DFT results

With DFT (r2SCAN), we obtain for monoclinic Zn₄O(AsO₄)₂ [P2₁/c, No. 14] a DOS effective mass md* of the conduction band of 0.31 m0, an electron effective density of states (Nc) at room temperature of 4.3e+18 cm^-3, a spacing of the two lowest CBs of 2.40 eV, a hole eff. mass of 3.0 m0, a hole density-of-states effective mass of 5.7 m0 and an effective density of states in the valence band at room temperature of 3.4e+20 cm^-3. Calculations on trigonal rubidium sodium zinc fluoride Rb₃NaZn₂F₈ [P-3m1, No. 164] with DFT (r2SCAN) yield a DOS effective mass md* of the conduction band of 0.58 m0, an electron effective density of states (Nc) at room temperature of 1.1e+19 cm^-3, a spacing of the two lowest CBs of 2.14 eV, a hole eff. mass of 15 m0, a hole density-of-states effective mass of 22 m0 and an effective density of states in the valence band at room temperature of 2.6e+21 cm^-3.